Simulation summary

Compound & System & Functional & Remark & C_Q(⁷¹Ga) [MHz] \\
\hline
amorphous InGaZnO4 (cooled at 270 K/ps) & Ga atom (bonded to 4 O; 3.82 Å from the defect) at an O vacancy holding two H (charge 0; as two H on metals; the missing O was bonded to 2 Ga and 1 Zn; nearest metals Zn at 1.8 Å, Ga at 2.0 Å, Ga at 2.2 Å, In at 3.6 Å and Zn at 3.7 Å) & LAK on r²SCAN geometries & such values missed their lab check; a learned potential made the glass; includes a lasting rearrangement of the glass & -4.2 \\